{"formula": "SiH2(NHtBu)2 adsorbed on TiN(111), with a full layer of O in the places of the next N, and H on one O in three", "case": "molecularly adsorbed at 0.62 per nm²", "xc": "r2SCAN+rVV10", "remark": "an idealized termination", "Bader net charge on the adsorbed molecule or its fragments [e]": 0.10, "adsorption-induced work function change [eV]": -0.15}